DFT results

| Formula | Case | Functional | Remark | Lower limit of log10 of the uptake rate on TiN(100) over that on Si3N4 (350 °C) | Upper limit of log10 of the uptake rate on TiN(100) over that on Si3N4 (350 °C) |
|---|---|---|---|---|---|
| bare TiN(100) compared with a-Si₃N₄ terminated by 4.3 NH₂ and 4.3 NH groups per nm² | initial uptake of RuO4 after the inhibitor benzenethiol (100 Pa; a layer with a one-molecule gap in each cell wherever it stays), precursor supplied at 10 Pa | transition-state theory on rev-vdW-DF2//r2SCAN+rVV10 (no better than guessing on published processes) | this method missed its lab check on sticking probabilities; first steps on ideal surfaces, not a film's selectivity; one patch of a glass that a learned potential made; the limits are for a further step that takes 1 s or no time; the slab has a lower form; this approach missed its lab check on selectivity; uptake on TiN(100) is rough | 7.8 | 10.1 |